Task: estimate the r²SCAN result for Cu Σ5(310) GB model 2 with C_i at site 2 and S_Cu at the tight site.
Answer: per-defect segregation energy -0.614 eV, E<sub>GB</sub> 0.305 J/m², excess volume per unit area 1.42 Å and specific resistance AR 1.180 fΩ m²

Task: estimate the PET-MAD (a learned potential) result for the Σ3(112) GB of W with F_i at site 1 and P_W at the loose site (2× cell).
Answer: per-defect segregation energy -1.64 eV and excess volume per unit area 0.910 Å

Task: estimate the r2SCAN (VASP, relaxed) result for Sn for Si in plane 3 (site 1, with 4 Si as neighbours) at a contact of amorphous Ti0.50Si0.50 on Si, sample 11.
Answer: energy of segregation from the bulk 0.0591 eV, electron injection barrier shift -0.0264 eV and volume expansion caused by the dopant 7.40 Å^3

Task: estimate the PET-MAD (a learned potential) result for oxygen migration along the Si⁰–Si³⁺–O pathway in model E of the interface between (111) silicon and SiO<sub>2</sub> (entry 33, with Si–Si distance 2.43 Å and Si–O–Si angle 131°).
Answer: energy after the jump minus energy before 6.56 eV and hopping barrier 6.67 eV

Task: estimate the r2SCAN (VASP, free layers: 2, k points: 12, layers: 4) result for O on Nb(110) under +7.5% strain.
Answer: adsorption energy ΔE_O at θ = 1/4 ML -5.28 eV and work function change at 1/4 ML -0.20 eV

Q: What does r2SCAN (PySCF) give for the SiH(OH) insertion step at the H<sub>3</sub>Si–SH bond?
A: The entrance-channel well depth is 38.01 kJ mol⁻¹, the energy barrier of the insertion reaction is -16.43 kJ mol⁻¹ and the ΔE<sub>r</sub> is -206.44 kJ mol⁻¹.

Task: estimate the r2SCAN (VASP, relaxed) result for the B-doped a-Ti<sub>0.33</sub>Si<sub>0.67</sub>/Si contact (sample 3, dopant on Si site 3 in the film, coordination 2 Ti + 4 Si).
Answer: energy of segregation from the bulk -0.367 eV, electron injection barrier shift 0.0337 eV and volume expansion caused by the dopant -1.15 Å^3

Task: estimate the OrbMol (a learned potential, on PBE0 structures) result for H<sub>3</sub>Ge–Cl bond activation via AlCl insertion.
Answer: entrance-channel well depth 19.44 kJ mol⁻¹ and ΔE<sub>r</sub> -166.78 kJ mol⁻¹

Q: What does CCSD(T) at the basis limit give for H<sub>3</sub>Ge–F bond activation via SiH(NH<sub>2</sub>) insertion?
A: The entrance-channel well depth is 9.46 kJ mol⁻¹, the energy barrier of the insertion reaction is 9.92 kJ mol⁻¹ and the ΔE<sub>r</sub> is -263.20 kJ mol⁻¹.

Task: estimate the PET-MAD (a learned potential) result for a (10-11) GB in Ru with F inserted in interstice 3.
Answer: per-defect segregation energy -1.04 eV and excess volume per unit area 0.845 Å

Task: estimate the a tunnelling model on HSE06 (VASP, unrelaxed) result for S for Si in plane 4 (site 8, with 4 Si as neighbours) at a contact of amorphous Ti0.50Si0.50 on Si, wide sample 9.
Answer: log10 of the specific contact resistivity in Ω·cm² -9.37

Q: What does OrbMol (a learned potential, on PBE0 structures) give for the CF(OCH<sub>3</sub>) insertion step at the H<sub>3</sub>Ge–PH<sub>2</sub> bond?
A: The entrance-channel well depth is 8.59 kJ mol⁻¹, the energy barrier of the insertion reaction is 125.58 kJ mol⁻¹ and the ΔE<sub>r</sub> is -117.65 kJ mol⁻¹.